First-principles data

1. a-SiO2 slab with 4.1 surface OH per nm², reaction O-H* + MoO2Cl2 → O-MoO2Cl* + HCl at a full inhibitor layer of pivalic acid (bound by tBuCOOH + OH* → C5H9O2* + H2O; 2.8 per nm²), less one molecule per cell,, 1.45 nm² supercell: ωB97M-V//r2SCAN+rVV10 (remark: not checked against measurements; one patch of a glass that a learned potential made; the slab has a lower form) apparent barrier (transition state vs. separated reactants) 0.04 eV, activation barrier relative to the adsorbed state 0.75 eV, energy of the adsorbed products relative to the separated reactants -0.31 eV, overall energy change of reaction from isolated reactants to isolated products -0.23 eV
2. bare Ru(0001), reaction Ru(EtCp)2 → Ru(EtCp)* + EtCp* (Ru(EtCp)2 = bis(ethylcyclopentadienyl)ruthenium), 1.01 nm² cell: RPBE//r2SCAN+rVV10 (remark: r2SCAN+rVV10 missed its lab check on barriers; a higher saddle may lie on the way; a structure isn't fully relaxed) apparent barrier (transition state vs. separated reactants) 1.69 eV